Simulation summary

hexagonal gallium nitride, complex of a fluorine atom occupying a nitrogen lattice site and an iron atom occupying a gallium lattice site, charge +2, spin 5/2, about Cs symmetry, nucleus: F with 1 Fe at 2.10 Å and 3 Ga at 2.21 to 2.31 Å, part of the defect, 2.1 Å from the atom with the most spin | r²SCAN on HSE06 geometries (remark: in a test radical the isotropic part was over 25% off the all-electron value) | a_iso(¹⁹F): 73.3 MHz | anisotropic hf coupling A_aniso of ¹⁹F (A∥ = A_iso + 2A_aniso): 16.6 MHz
α-Al2O3 (R-3c), C on Al's site next to F on O's site, charge +1, spin 1/2, about C1 symmetry, nucleus: F with 3 Al at 1.85 to 2.11 Å, part of the defect, 2.97 Å from the atom with the most spin | PBEsol on HSE06 geometries (remark: in a test radical the isotropic part was over 25% off the all-electron value) | a_iso(¹⁹F): 19.1 MHz | anisotropic hf coupling A_aniso of ¹⁹F (A∥ = A_iso + 2A_aniso): 2.27 MHz